## wurtzite SiC, wurtzite starting geometry
PBEsol results
energy relative to the R3m structure: 2.32 meV/atom